Simulation summary

Crystal, Symmetry, Theory, Im ε_inter at ħω = 3 eV, Im ε_inter at ħω = 5 eV
GdRuCu, Imma, DFT-r2SCAN, 17, 8.4